DFT results

RPBE run on cubic ruthenium monoaluminide in Pm-3m, cubic, rearranged defect that replaces one Al with O (remark: not checked against measurements; it's magnetic in only some functionals) finished: formation energy relative to that of off-center O on Al's site = -0.58 eV
DFT (r2SCAN) run on ordered inverse spinel dizinc stannate in P4_122, tetragonal, point defect Ti_Zn, site 4a, first coordination shell 6 × O, average site–O distance 2.13 Å (remark: the spin is unsure) finished: number of unpaired spins in charge state +2 = 0.0, number of unpaired spins in charge state +1 = 1
r2SCAN+rVV10 run on clean α-quartz SiO2(0001) terminated with Si–O–Si bridges, reaction N2H4 → NHNH2* + H* (dissociative adsorption), simulation box cross-sectional area: 1.44 nm2 (remark: one edge is a state of the slab's back) finished: computed electronic gap of the thin slab model with its surface states prior to the reaction step = 6.52 eV
r2SCAN+rVV10 run on a shorted capacitor of wurtzite Al0.75Y0.25N (0001) between Hf(0001) electrodes, 8 cation planes thick, ordered alloy with zigzag chains of the rarer cation, hcp Hf strained to fit the film, single domain, planes counted from the interface that the polarization points away from (remark: not checked against measurements; the electrode is strained by up to 5.0%; an interface reacted) finished: mean net Bader charge on the cations of cation layer 1 = 1.13 e, mean net Bader charge on the cations of cation layer 2 = 2.26 e, mean net Bader charge on the cations of cation layer 3 = 2.28 e, mean net Bader charge on the cations of cation layer 4 = 2.28 e, mean net Bader charge on the cations of cation layer 5 = 2.28 e, mean net Bader charge on the cations of cation layer 6 = 2.28 e
PBEsol on HSE06 geometries run on HfO2 in Pca21, C on O's site next to F on O's site, charge 0, spin 1/2, on the O site with 3 Hf at a mean 2.10 Å and the O site with 4 Hf at a mean 2.18 Å, about C1 symmetry, nucleus: C with 4 Hf at 2.14 to 2.23 Å, part of the defect and with the most spin (remark: this charge is never the stable one; the electron may be partly the host's own) finished: ¹³C isotropic hyperfine parameter a_iso = 33.4 MHz, b(¹³C) (where A∥ = a + 2b) = 53.3 MHz, spin density integrated over the atom's Voronoi cell = 0.621 electrons
r2SCAN ΔSCF run on amorphous gallium-zinc oxide (5:1 Ga:Zn), Ga atom (neighbours O at 1.78, 1.83, 1.87 and 1.91 Å; nearest metal Ga at 3.12 Å; 2.39 Å from the defect) at interstitial H (charge +1; as a hydroxyl; nearest metals Ga at 2.4 Å, Ga at 2.5 Å, Ga at 2.5 Å, Zn at 3.0 Å and Ga at 3.1 Å) (remark: not checked against measurements; a learned potential made the glass; without the cell's charged background, about 0.2 eV higher per unit of positive charge) finished: Ga 2p binding energy relative to the average for gallium in the defect-free film = 0.33 eV
r2SCAN with a full core hole run on amorphous indium gallium zinc oxide with an atomic ratio of In:Ga:Zn = 1:3:6, O atom (of a hydroxyl; neighbours Zn at 1.96 Å (which has 4 O), In at 2.03 Å (4 O); H at 0.993 Å; 0.99 Å from the defect) at interstitial H (charge +1; as a hydroxyl; nearest metals Zn at 2.5 Å, Ga at 2.7 Å, In at 2.8 Å, Zn at 3.0 Å and Zn at 3.1 Å), spectral broadening 1 eV, measured ZnO peak used as the energy calibration standard (remark: not checked against measurements; a learned potential made the glass) finished: O K-edge absorption cross section at the 1st of 2 peaks = 1.28 Mb, O K-edge absorption cross section at the 2nd of 2 peaks = 0.50 Mb
DD-PBE0 on r2SCAN geometries run on excess Au atom in non-crystalline HfSiO4, charge state +3, EF at midgap, averaged over the lowest-energy site of each cell (remark: not checked against measurements; a learned potential made the glass) finished: incorporation energy relative to an isolated Au atom = 2.38 eV
RPBE at r2SCAN's lattice run on wurtzite AlN in P63mc, Si on Al's site next to a vacancy of N, charge +1, Cs symmetry finished: average Si–N bond length over 3 bonds to the defect Si = 1.801 Å
r2SCAN+rVV10 run on rock salt AlN with Li on 2.08% of the cation sites and Hf on 4.17% of the cation sites, stress-free, one quasi-random Al45Hf2LiN48 cell finished: mean Bader charge on Al atoms = 2.54 e, mean Bader charge on Li atoms = 0.88 e, mean Bader charge on Hf atoms = 2.40 e, mean Bader charge on N atoms = -2.50 e
DFT-PBEsol run on cubic nickel in Fm-3m, cubic, freestanding nanowire (growth direction [110], diameter 0.61 nm), resolved by projection on spheres around the atoms, axial current, 300 K, 7 atoms in the 1D unit cell finished: relative contribution of under-coordinated atoms to the ballistic conductance = 88.0 %
DFT (r2SCAN) run on gallium mononitride, nearest-neighbor Va_Ga–Mg_Ga pair, total spin moment of 2 μB in the +2 charge state and 1 μB in the +1 charge state (remark: the same atoms are lower as another defect; one charge would lose its carrier to a band; such energies were too low in their lab check) finished: photon energy of vertical emission on electron capture at charge +2, if radiative = 1.97 eV, vertical photoionisation energy for hole release from charge state +2 = 0.39 eV
hybrid DFT (HSE06) run on Ga-substituted polar orthorhombic Hf0.25Zr0.75O2 with Ga on 12.5% of cation sites and 3.12% of the O sites vacant to compensate it, unstressed, disorder represented by a single Zr21Hf7Ga4O62 quasirandom cell (remark: not checked against measurements; the polar phase is strongly distorted) finished: computed energy gap (counting any defect levels) = 5.5 eV
LAK on r2SCAN geometries run on amorphous indium-zinc oxide (1:1 In:Zn), O atom (bonded to 2 In and 2 Zn; 3.02 Å from the defect) at an O vacancy (charge +2; the missing O was bonded to 2 In and 2 Zn; nearest metals In at 2.4 Å, In at 2.7 Å, Zn at 2.7 Å, Zn at 2.7 Å and Zn at 2.7 Å) (remark: such values missed their lab check; a learned potential made the glass) finished: oxygen-17 quadrupolar coupling C_Q = -1.90 MHz
ωB97M-V/SMD//B3LYP-D4 run on transition state in the aqueous cleavage of the Sc-O bond of Sc(OH)2(H2O)-OSi(OH)3 (a cluster model of a silicate of Sc) by OH⁻, 3 further explicit waters, etchant at 1 mol/L, hydrolysis; at this point: Sc-O breaks finished: Sc–O(leaving group) Wiberg bond index = 0.08, charge of the central Sc in Knizia's intrinsic atomic orbital scheme = 1.38 e, net atomic charge of the leaving O from IAO population analysis = -1.06 e
r2SCAN-D4/SMD//B3LYP-D4 with 12 explicit outer waters run on monoanion/dianion couple of [NiCl4(H2O)2] in water (remark: the method's mean absolute error on like measurements is 0.30 V; a species may have a lower form) finished: E⁰ vs. standard hydrogen electrode = 1.64 V
rev-vdW-DF2 run on the reaction AlI4* → AlI3* + I* on Al/Cu-terminated θ-CuAl2(101) (remark: this method missed its lab check) finished: activation barrier relative to the adsorbed reactant = 0.29 eV
DFT (r2SCAN) run on cubic boron monoarsenide in F-43m, cubic, nearest-neighbor H_i–C_As pair, charge -1, C3v symmetry, local vibrational mode: the 5th highest of 7 found about its light atoms, in a phonon gap (remark: its lab check passed, but had no case like this; further local modes may be missing) finished: harmonic wavenumber ν̃ = 545 cm⁻¹, wavenumber ν̃ in the harmonic approximation for ²H on the defect's H site = 524 cm⁻¹, harmonic vibrational wavenumber after ¹²C → ¹³C isotopic substitution of the defect's C = 543 cm⁻¹, harmonic wavenumber ω for ¹⁰B labeling of a single ¹¹B site located 1.21 Å from the defect H atom = 562 cm⁻¹
DD-PBE0 on HSE06 geometries run on hafnium zirconate in Pc, monoclinic, nearest-neighbor Ti_Hf–Ga_Hf pair, polar orthorhombic phase, Hf and Zr in alternate (001) planes, charge 0, spin 1/2, about C1 symmetry, nucleus: Zr with 7 O at 2.03 to 2.25 Å, 2.18 Å from the atom with the most spin (remark: a lower, rearranged state exists) finished: spin density integrated over the atom's Voronoi cell = -0.005 electrons
r2SCAN molecular dynamics run on cubic aluminium arsenide in F-43m, cubic, Al recoil, [-1 1 0.2] knock-on in a 144-atom cell at 0 K, 4-fold coordinated by As, launched 43° from the vector to a bonded neighbour, initial line of flight passing 0.6 Å from the Al atom 4.0 Å ahead (remark: not checked against measurements) finished: TDE for any surviving defect = 10.4 eV, displacement threshold energy Ed for creating a Frenkel pair of any atom = 10.4 eV
harmonic transition-state theory on r2SCAN+rVV10//rev-vdW-DF2 run on elementary step Al(CH3)2* + NiCl2* → Al(CH3)2Cl* + NiCl* on Al-terminated Ni2Al3(10-11) (remark: the same calculation in rev-vdW-DF2 missed its lab check on barriers; the saddle is only one stage's, and another may be higher; DFT didn't follow the whole path) finished: log10 of the forward rate constant in s⁻¹ at 200 °C, per site at unit coverages = 9.5, log10 of the forward rate constant in s⁻¹ at 300 °C, per site at unit coverages = 9.9, log10 of the forward rate constant in s⁻¹ at 400 °C, per site at unit coverages = 10.2, 300 °C reverse rate constant per site at unit coverages, log10(k/s⁻¹) = 10.4
rev-vdW-DF2 run on AlH(CH3)2 adsorbed on Al-terminated Al3Ta(110) precovered with 7.2 Br per nm², 1.4 nm² cell (remark: this method missed its lab check on clean surfaces; the surface itself rearranges; the layer rearranges into a lower form than its reference; may include a further rebuilding of the surface; it binds differently on the clean surface) finished: ΔΔE_ads vs. clean surface (positive = weaker binding) = 0.61 eV
optB88-vdW//rev-vdW-DF2 run on the reaction hfac* + HCOOH* → Hhfac* + HCOO* on Rh(100), Hhfac: hexafluoroacetylacetone (enol), hfac: hexafluoroacetylacetonate (remark: the same calculation in rev-vdW-DF2 missed its lab check; a lower minimum lies just before the saddle; the top lies below the separated reactants or products) finished: ETS − EIS, with the reactants adsorbed separately as the initial state = -0.15 eV
r2SCAN+rVV10 run on NiF2(110), top Ni atom (originally bonded to 5 F) carrying 1 I (the surface has 1 F fewer), periodic surface cell, 1.20 nm² in area finished: q_Bader(Ni) = 1.39 e, Δz of the Ni atom (positive outward) = 0.03 Å, shortest Ni–surface bond length = 1.99 Å, remaining back-bond count of the Ni atom to the surface = 5